Q: What does WC give for the (010) surface of alpha-PbO2-type GeO2 [Pbcn] (10.8 Å film)?
A: The CBM depth below vacuum is 6.50 eV.

Q: What does PBEsol give for a neutral Si vacancy in diamond cubic Si [Fd-3m] (32-atom cell) (remark: doubtful: the moment doesn't fit the electron count, so bands are partly filled on this k-mesh)?
A: The net magnetic moment of the simulation cell (spin only) is 0.667 μB and the maximum local spin moment is 0.041 μB.

Q: What does PBEsol give for BaSrSnTiO6 [Pmmm]?
A: The mass density is 6.226 g/cm3, the average nearest-neighbor distance is 2.148 Å, the cell length a is 4.030 Å, the b is 5.669 Å, the c is 5.691 Å and the average distance from Ba to its 12 nearest neighbors is 2.859 Å.

Q: What does PBEsol give for the (100) surface of monoclinic lithium silver selenide LiAgSe [P2₁, monoclinic] (8.2 Å thin film)?
A: The average nearest-neighbor distance is 2.517 Å, the film thickness t from the outermost nuclear positions is 7.824 Å and the shortest interatomic distance is 2.457 Å.

Q: What does MACE-MPA-0 (machine-learned potential) give for Sc2AlN3 [Immm]?
A: The mean atomic volume is 10.5 Å³/atom.

Task: estimate the PBEsol result for the (010) surface of orthorhombic ordered Hf₀.₅Ti₀.₅Ge [Amm2, orthorhombic] (7.6 Å thin film).
Answer: vacuum work function 3.92 eV

Q: What does PBEsol give for a N-for-O substitution (site 1 of 3) in monoclinic tantalum oxide Ta₂O₅ [P2/m, monoclinic] (1/20 substitution)?
A: The net magnetic moment of the simulation cell (spin only) is 1 μB and the maximum local spin moment is 0.748 μB.

Q: What does PBE+D3(BJ) give for a neutral Ga antisite on the Se site (site 2 of 2) in γ-GaSe [R3m, rhombohedral] (28-atom host supercell, Ga-rich regime)?
A: The defect formation energy is 1.96 eV.

Q: What does MACE-MPA-0 (machine-learned potential) give for orthorhombic AlIn₃Sb₂As₂ [Cmm2, orthorhombic]?
A: The isotropic aggregate VP is 3.836 km s⁻¹, the polycrystalline transverse sound velocity is 1.987 km s⁻¹ and the Debye temperature ΘD from the average sound velocity is 210.5 K.

Task: estimate the MACE-MPA-0 (machine-learned potential) result for the (101̄0) surface of trigonal zirconium titanium nitride Zr₂TiN₃ [P3̄m1, trigonal] (10.9 Å thin film).
Answer: γ_surf 2.44 J/m²

Task: estimate the rev-vdW-DF2 result for an atomically thin sheet of monoclinic W₂MoS₄Se₂ [Cm, monoclinic] (1-layer-thick film) (remark: doubtful: it includes the strain energy of another functional's geometry).
Answer: ΔEf -0.82 eV atom⁻¹

Q: What does optB88-vdW give for an atomically thin sheet of monoclinic BiSbSe₃ [Cm, monoclinic] (1-layer-thick film) (remark: doubtful)?
A: The ionization potential is 6.06 eV.

Q: What does PBE give for the (0001) surface of rhombohedral vanadium aluminum oxide VAlO₃ [R3̄, rhombohedral] (9.1 Å thin film)?
A: The net magnetization is 0.40 μB per atom.

Q: What does PET-OMAD-S (machine-learned potential) give for a neutral C monovacancy (next to 1 Hf, 2 Nb and 3 Ta) in monoclinic hafnium tantalum niobium carbide HfTa₂NbC₄ [C2/m, monoclinic] (pure-element reservoirs, 32-atom supercell)?
A: The defect formation energy is 0.62 eV.

Task: estimate the PET-MAD-S 1.6 (machine-learned potential) result for hexagonal niobium vanadium nitride NbVN₂ [P6̄m2, hexagonal].
Answer: ΔEf -1.32 eV atom⁻¹

Q: What does revPBE+D3(BJ) give for a neutral P vacancy (site 3 of 5) in In3Al2P5 [Cm] (30-atom cell) (remark: doubtful)?
A: The net magnetic moment of the simulation cell (spin only) is 1 μB.